Task: estimate the PET-OMat-S (machine-learned potential) result for Sc2AlN3 (P-3m1).
Answer: V/N 10 Å³ per atom